First-principles data

adsorbate-free Mo(110), band of the rock of CH3 bonded to Mo and Si (mixed with the rock of CH3 bonded to Si; the highest in wavenumber of 3 such; one mode per cell) at the reacting site before the step Cl* + SiMe3* → SiMe3Cl (earlier: SiMe3Cl dissociates at its bond to Cl), lateral cell size 1.1 nm² / DFT (PBEsol) (remark: not checked against measurements) / IIR per cell (E ⊥ surface): 26 km/mol